Calculated properties

Within SevenNet-l3i5 (machine-learned potential), trigonal Cd1 Ni1 Sn1 Zn1 (11-20) (space group P3m1) (4.2 Å film) is found to have a surface energy γ of 0.69 J m⁻².

Within PBE, monoclinic O3 Sn1 Zn1 (100) (space group C2/m) (12.6 Å film) is found to have an ionization potential (IP) of 6.16 eV.

Within PBEsol, trigonal Al1 B1 N1 P1 (space group P3m1) is found to have a lattice parameter a of 3.155 Å and a c of 5.305 Å.

When Al1 O3 Y1 (perovskite, Pnma) is measured, the formation enthalpy is -1813.4 kJ/mol (298 K). Within PBEsol, rhombohedral Al1 O3 Y1 (space group R-3c) is found to have a ΔH<sub>f</sub> of -3.45 eV per atom.

orthorhombic Al1 Br4 Cs1 (100) (space group Pnma) (12.6 Å film) was studied in r2SCAN, where its CBM depth below vacuum equals 2.05 eV.

cubic P1 Y1 (001) (space group Fm-3m) (16.8 Å film) was studied in PBEsol, where its mean NN distance equals 2.772 Å, its vertical distance between the film's topmost and bottommost nuclei equals 14.10 Å and its shortest nearest-neighbor distance equals 2.719 Å.

Within LDA, CrB4 (space group Immm) is found to have an electronic DOS in a window of about ±0.2 eV centered on the Fermi energy of 0.104 states/eV per atom.

Within LDA, hexagonal Al1 Ni1 Zr1 (space group P-62m) is found to have an electronic DOS in a window of about ±0.4 eV centered on the Fermi energy of 0.577 states/eV per atom.

As measured, CoSi (P213) has a work function of 4.87 eV (polycrystal). The (001) surface of B20 CoSi (space group P213) (6.7 Å film) was studied in LDA, where its electron work function equals 4.78 eV.

A neutral C-on-Ge antisite (next to 1 C) in Ge5C (space group P-62m) (36-atom cell, C-rich) was studied in MACE-MPA-0 (machine-learned potential), where its formation enthalpy equals 2.61 eV.

Within PET-OMat-S (machine-learned potential), the (100) surface of CoNiSi2 (space group Pmn21) (9.5 Å film) is found to have a surface energy γ of 1.91 J m⁻².

A S-on-N substitution (SN) (next to 3 Nb and 3 Ta) in hexagonal N3 Nb1 Ta2 (space group P-6m2) (1 in 12) was studied in PBE, where its lattice parameter a equals 2.989 Å, its c equals 8.782 Å, its average distance from the impurity site to the 6 nearest atoms equals 2.350 Å and its relative variation of the volume per atom equals 3.536 %.

Within PBE, the (11-20) surface of GaTaC2 (space group R3m) (6.9 Å film) is found to have a surface energy γ of 1.89 J m⁻².

Within LDA, a (100) surface slab of Ga3 Zr1 (about 10 Å thick, with Al for the outermost Ga) is found to have an electron work function of 4.44 eV.

Within r²SCAN+rVV10, an ultrathin sheet of rhombohedral Sb2 Te3 (space group R-3m) (3 layers) is found to have a CBM depth below vacuum of 4.30 eV.

Within PBE, orthorhombic Pd1 S1 Se1 (010) (space group P2<sub>1</sub>2<sub>1</sub>2<sub>1</sub>) (8.6 Å film) is found to have a CBM depth below vacuum of 4.62 eV.

marcasite CrSb<sub>2</sub> (010) (6.8 Å film) was studied in LDA, where its magnetization M equals 1.16 μB per atom.

A sheet of Sb2TaNbS8 was studied in PBE, where its mean NN distance equals 2.500 Å, its height difference Δz between the highest and lowest atoms equals 2.898 Å, its lattice parameter a equals 7.259 Å, its cell parameter along the b axis equals 13.12 Å, its mean nearest-neighbour (NN) distance of niobium for a coordination number of 6 equals 2.495 Å and its mean nearest-neighbour (NN) distance of tantalum for a coordination number of 6 equals 2.482 Å.

An In-on-Mg substitution (InMg) in rhombohedral Al2 Mg1 S2 Se2 (space group R-3m) (under -2.4% of biaxial strain in the (0001) plane (on the ordered crystal's own axes), 1 in 4) was studied in PBE+D3(BJ), where its substitution energy E<sub>sub</sub> equals 2.93 eV.

Within vdW-DF-cx, InGaAl2O6 (space group R3) is found to have an electron band mass of 0.28 m_e.

Within PBEsol, trigonal Al1 In1 Sb2 (11-20) (space group P3m1) (8.9 Å film) is found to have a computed minimum direct band gap of 1.312 eV.

Within PBE, hexagonal Pb1 S1 (10-10) (space group P6<sub>3</sub>mc) (10.7 Å film) is found to have a mean NN distance of 2.780 Å, a vertical distance between the film's topmost and bottommost nuclei of 9.184 Å and a shortest nearest-neighbor distance of 2.729 Å.

orthorhombic Pb1 S1 Se1 Sn1 (space group Pmm2) was studied in LDA (remark: doubtful: it includes the strain energy of another functional's geometry), where its ΔH<sub>f</sub> equals -0.47 eV per atom.

rhombohedral Bi1 Li2 Nb1 O6 (space group R-3) was studied in PBE, where its electron band mass equals 0.67 m_e.

A neutral Ag self-interstitial (Ag<sub>i</sub>) in tetragonal Ag3 Al4 (space group I4/mmm) (35-atom cell) was studied in LDA (remark: doubtful), where its electronic DOS in a window of about ±0.4 eV centered on the Fermi energy equals 0.284 states/eV per atom.

Within PBEsol, the neutral Ag vacancy (VAg) in cubic Ag1 Al1 F6 K1 Rb1 (space group F-43m) (40-atom cell) is found to have a computed width of the largest electronic gap close to E<sub>F</sub> of 3.806 eV and a computed gap between the highest occupied and lowest unoccupied levels of 0.000 eV.

Within RPBE, a C-on-N substitution (CN) (4-fold site) in monoclinic Ba1 N2 Si1 (space group P2<sub>1</sub>/c) (1 in 16) (remark: doubtful: it includes the strain energy of another functional's geometry) is found to have a substitution energy E<sub>sub</sub> of 3.44 eV.

Experimentally, AgCl (Fm-3m) has a formation enthalpy of -127 kJ/mol, or -0.6581 eV/atom (298.15 K). rock-salt AgCl (space group Fm-3m) was studied in PET-OMat-S (machine-learned potential), where its ΔH<sub>f</sub> equals -0.57 eV per atom.

Within PBE, neutral P on the Ga site (PGa) (next to 3 As and 1 P) in monoclinic Al3 As2 Ga2 P3 (space group Cm) (30-atom cell, from the pure elements) is found to have a formation enthalpy of 2.46 eV.

B1 ScS (001) (7.7 Å film) was studied in PBE, where its electronic DOS in a window of about ±0.2 eV centered on the Fermi energy equals 0.464 states/eV per atom.

Within PBE, trigonal As1 O6 Pb1 Sb1 (11-20) (space group P312) (5.2 Å film) is found to have a surface energy γ of 0.55 J m⁻².

Within AM05, rhombohedral Al5 Mo1 (space group R-3c) is found to have an electronic DOS in a window of about ±0.4 eV centered on the Fermi energy of 0.253 states/eV per atom.